Calculated properties

3C-silicon carbide, substitutional Ca on the C site, charge +3, 1 unpaired electron, Ca relaxed off the site, no free-carrier scattering, 1e20 defects/cm³; HSE06 (partly with r2SCAN force constants) + T-matrix and Boltzmann transport (remark: the same calculation in r2SCAN missed its lab check on dopants that give free carriers; the defect's scattering is probably a little low; leaves out scattering by the defect's spin or reorientation; may not be converged in the phonon mesh; from a small supercell, whose images affect the defect strongly); lattice thermal conductivity κ_L at 300 K for a boundary mean free path of 20 nm: 26.0 W m⁻¹ K⁻¹; lattice thermal conductivity κ_L at 300 K for a boundary mean free path of 100 nm: 50.5 W m⁻¹ K⁻¹; lattice thermal conductivity κ_L at 300 K for a boundary mean free path of 1000 nm: 77.9 W m⁻¹ K⁻¹